Computed values

Formula  Space group  Case  Method  Remark  Result
BaSc$_{2}$Te$_{4}$  #62  self-trapped hole polaron  r2SCAN+rVV10  no self-trapped carrier was found  trapping energy E$_{trap}$ 0.00 eV
BaZrO$_{3}$  #167  small electron polaron  DFT-r2SCAN  no self-trapped carrier was found  trapping energy E$_{trap}$ 0.00 eV
Ba$_{3}$(AsO$_{4}$)$_{2}$  #166  self-trapped hole polaron  DFT-r2SCAN  -  trapping energy E$_{trap}$ 0.98 eV; E$_{t}$ − E$_{v}$ 2.82 eV; lattice deformation energy 1.84 eV; activation energy for hopping 0.10 eV
SbSe$_{2}$  #12  small electron polaron  r2SCAN+rVV10  no self-trapped carrier was found  trapping energy E$_{trap}$ 0.00 eV
paralaurionite (Pb(OH)Cl)  -  small electron polaron  r2SCAN+rVV10  no self-trapped carrier was found  trapping energy E$_{trap}$ 0.00 eV
Mg$_{2}$InPN$_{4}$  #31  small electron polaron  DFT-r2SCAN  no self-trapped carrier was found  trapping energy E$_{trap}$ 0.00 eV
Cu$_{3}$PSe$_{4}$  #121  self-trapped hole polaron  DFT-r2SCAN  no self-trapped carrier was found  trapping energy E$_{trap}$ 0.00 eV
Ca$_{3}$Ge$_{2}$P$_{4}$  #14  self-trapped hole polaron  DFT-r2SCAN  no self-trapped carrier was found  trapping energy E$_{trap}$ 0.00 eV
BaSr$_{2}$O$_{3}$  #71  self-trapped hole polaron  DFT-r2SCAN  -  trapping energy E$_{trap}$ 0.24 eV; E$_{t}$ − E$_{v}$ 0.99 eV; lattice deformation energy 0.75 eV; activation energy for hopping 0.15 eV
NdPS  Pnma  self-trapped electron  DFT-r2SCAN  no self-trapped carrier was found  trapping energy E$_{trap}$ 0.00 eV
Mg$_{2}$CdS$_{3}$  #43  self-trapped hole polaron  DFT-r2SCAN  -  trapping energy E$_{trap}$ 0.05 eV; E$_{t}$ − E$_{v}$ 1.22 eV; lattice deformation energy 1.17 eV
Ag$_{4}$SiO$_{4}$  #86  small electron polaron  DFT-r2SCAN  no self-trapped carrier was found  trapping energy E$_{trap}$ 0.00 eV
YSbS$_{3}$  #11  small electron polaron  r2SCAN+rVV10  no self-trapped carrier was found  trapping energy E$_{trap}$ 0.00 eV
MgTi2O2(PO4)2  P21/c  self-trapped electron  DFT-r2SCAN  -  trapping energy E$_{trap}$ 0.78 eV; energy level below the conduction band minimum 1.72 eV; lattice deformation energy 0.94 eV; activation energy for hopping 0.29 eV
Cu$_{2}$HgSiTe$_{2}$Se$_{2}$  #5  small electron polaron  r2SCAN+rVV10  no self-trapped carrier was found  trapping energy E$_{trap}$ 0.00 eV
Ge$_{3}$Sb$_{2}$O$_{9}$  #176  small electron polaron  r2SCAN+rVV10  -  trapping energy E$_{trap}$ 0.39 eV; energy level below the conduction band minimum 2.48 eV; lattice deformation energy 2.09 eV; activation energy for hopping 0.39 eV